Simulation summary

At the DFT (r2SCAN) level, a (11$\bar{2}$0)-oriented surface of HfNZr$_{4}$ (space group P6$_{3}$/mmc, No. 194) shows a surface energy σ of 1.90 J m-2.
According to r2SCAN+rVV10, Zn2Sn2SbP3 (space group C2) has a density of 4.98 g/cm3, a decomposition energy (negative if stable) of 32 meV/atom and an atomization energy per atom of 3.15 eV/atom.
According to r2SCAN+rVV10, a (001)-oriented surface of CdHgTe$_{2}$ (space group P$\bar{4}$m2, No. 115) (remark: may be polar) has a surface energy σ of 1.05 J m-2.
At the a learned potential, harmonic, on a structure that the potential relaxed and DFT didn't level, As$_{3}$Be$_{2}$PSi$_{2}$ (space group C2, No. 5) shows a frequency of the softest zone-centre optic mode with a machine-learning interatomic potential (negative when imaginary) of 136 cm^-1, a highest Γ-point phonon frequency without LO-TO splitting (machine-learning potential) of 586 cm^-1, a lowest cell-doubling zone-boundary phonon frequency (MLIP, imaginary modes shown as negative) of 95 cm^-1, a MLIP minimum phonon frequency ω$_{min}$ (negative if imaginary, otherwise 0) of 0 cm^-1, a MLIP maximum phonon frequency of 598 cm^-1 and an average phonon frequency from a machine-learning interatomic potential of 331 cm^-1.
At the r2SCAN+U level, MnBO3 (space group C2/c) shows a mean atomic volume of 9.2 Å³/atom.
According to r2SCAN+rVV10, 2H-barium nickelate has a density of 6.23 g/cm3, a decomposition energy (negative if stable) of -111 meV/atom and an atomization energy per atom of 5.14 eV/atom.
At the hybrid DFT (HSE06) level, Ag8In7NbTe8Se8 (space group C2) shows a computed bandgap energy of 0.71 eV.
According to DFT (r2SCAN), KGe2N3 (space group Cmc21) has an ionisation energy of a hydrogen-like donor of 40.1 meV, an effective donor Bohr radius a$_{D}$ of 18.1 Å and an ε$_{static}$ (point-charge screening) of 9.9.
At the DFT (r2SCAN) level, CoIr$_{7}$ (space group Fm$\bar{3}$m, No. 225) shows a formation energy per atom of 0.00 eV/atom.
According to r2SCAN+rVV10, KZnSb (space group P63/mmc) has a net magnetic moment μ of 0.00 Bohr magnetons per atom.
According to a fit to the RPA's screening (on r2SCAN's bands), Ga$_{2}$GeSe (space group I$\bar{4}$2d, No. 122) has a reciprocal screening length of 1.17 Å⁻¹.
At the r2SCAN+U level, Ba$_{16}$Mo$_{8}$NiO$_{48}$Sc$_{7}$ (space group Fmmm, No. 69) shows a density of 6.22 g/cm3 and a decomposition energy (negative if stable) of 1 meV/atom.
At the r2SCAN+U level, BaCoO$_{2}$ (space group P3$_{1}$21, No. 152) shows a shear modulus μ of 32 GPa and a Young's modulus of 85 GPa.
According to r2SCAN+rVV10, B2 RhSc (space group Pm$\bar{3}$m, No. 221) has a density of 7.50 g/cm3, a decomposition energy (negative if stable) of -137 meV/atom, an atomization energy per atom of 6.08 eV/atom and a DOS at E$_{F}$ of 0.27 per eV per atom.
At the DFT (r2SCAN) level, GeSi$_{7}$Ti$_{8}$ (space group P$\bar{1}$, No. 2) (remark: metallic, and in good metals electrons carry most of the heat) shows a Debye sound velocity of 5.21 km s⁻¹, a fastest elastic wave speed in any crystal direction of 8.60 km s⁻¹, a speed of the slowest acoustic mode in its slowest direction of 3.91 km s⁻¹, a longitudinal acoustic impedance of the polycrystalline aggregate of 36.2 MRayl and an amorphous limit of the lattice thermal conductivity at 300 K from the Cahill model of 1.25 W/m-K.
At the DFT (r2SCAN) level, B$_{18}$MnW$_{5}$ (space group P3m1, No. 156) shows a computed bandgap energy of 0.00 eV.
In the lab, Mn2O4Si (Pnma) shows a Grüneisen parameter of 1.06 (300 K). At the r2SCAN+U, quasi-harmonic to first order level, α-Mn$_{2}$O$_{4}$Si shows an average linear thermal expansion coefficient at 300 K (r2SCAN+U) of 8.6 ppm/°C, a mean linear thermal expansion coefficient from 300 to 1000 K calculated with r2SCAN+U of 10.0 ppm/°C, a thermodynamic Grüneisen parameter at 300 K from r2SCAN with a Hubbard U correction of 1.24 and a r2SCAN+U thermal pressure coefficient at 300 K of 3.20 MPa/K.
According to r2SCAN+rVV10, B$_{2}$O$_{6}$SnTi (space group R$\bar{3}$, No. 148) has a bulk elastic modulus of 125 GPa.
According to the study of a defect in HSE06 (in r2SCAN's lattice), the Ni$_{Na}$ defect in ErNa$_{3}$O$_{8}$V$_{2}$ (space group P2$_{1}$/c, No. 14) (remark: 4f levels left out) has a donor level below the CBM (HSE06) of 1.51 eV and a deepest defect transition level measured from the nearer of the VBM and CBM (HSE06) of 1.51 eV.
At the r2SCAN+rVV10 level, AgCdCuSe$_{4}$Sn (space group I$\bar{4}$, No. 82) shows a formation energy per atom of -0.41 eV/atom.
According to DFT (r2SCAN), a (211)-oriented surface of InMg$_{3}$N (space group Pm$\bar{3}$m, No. 221) has a surface energy σ of 1.08 J m-2.
At the DFT (r2SCAN) level, scheelite-type CaMoO4 (space group I41/a) shows an ion-clamped dielectric constant of 3.75, a lowest zone-center optical phonon frequency of 113 cm^-1 and a maximum zone-center phonon frequency with LO-TO splitting of 916 cm^-1.
At the r2SCAN+rVV10 level, a (100)-oriented surface of GeHgSe (space group Imm2, No. 44) shows a surface energy σ of 0.28 J m-2.
At the r2SCANh level, Ge$_{7}$O$_{40}$SnSr$_{24}$ (space group Imm2, No. 44) shows a computed bandgap energy of 3.92 eV.
At the hybrid DFT (HSE06) level, K2NiF4-type Ca$_{2}$GeO$_{4}$ shows a computed direct band gap of 5.61 eV.
At the DFT (r2SCAN) level, GeLiNdO$_{4}$ (space group Pbcn, No. 60) shows a bulk elastic modulus of 137 GPa.
According to DFT (r2SCAN), BaAu2Bi2 (space group P21/m) has a mean atomic volume of 28.9 Å³/atom.
According to DFT (r2SCAN), Ni6AlSi (space group P4/mmm) has a shear modulus μ of 112 GPa and a Young's modulus of 288 GPa.
According to DFT (r2SCAN), Al$_{6}$C$_{3}$N$_{2}$ (space group R$\bar{3}$m, No. 166) has a density of 3.07 g/cm3, a decomposition energy (negative if stable) of 52 meV/atom and an atomization energy per atom of 5.59 eV/atom.
At the DFT (r2SCAN) level, the (210) surface of HfVAs (space group Pnma) shows a workfunction of 3.99 eV.
According to r2SCAN+rVV10, TbSnGe (space group Cmcm) has a shear modulus μ of 48 GPa and a Young's modulus of 118 GPa.
At the r2SCAN+rVV10 level, Te$_{3}$TiZr (space group P$\bar{3}$1c, No. 163) shows a mean atomic volume of 26.6 Å³/atom.